Computed values

* niobium silicide NbSi₂ (P6₂22), isolated [0001] nanowire with a diameter of 0.87 nm, made, wire stoichiometry Nb₉Si₁₈, 27 atoms in the 1D unit cell: r2SCAN meta-GGA broken-bond fraction of the ideal bulk-truncated structure (bulk bonds ≤ 3.14 Å) 30 %, fraction of undercoordinated atoms in the ideal bulk-cut structure 81 %